First-principles data

ScV3Ru4 (P4/mmm, #123) by DFT-PBEsol -> density of states within about 0.2 eV of the Fermi level 1.134 states/eV per atom, shear modulus (Hill average) 99.03 GPa, Young's modulus (Hill average) 261.4 GPa, elastic constant C11 373.8 GPa, elastic constant C12 189.8 GPa, elastic constant C13 166.1 GPa
Ba2Ag2S2Se (C2/m, #12) by hybrid DFT (HSE06) -> formation energy -1.37 eV per atom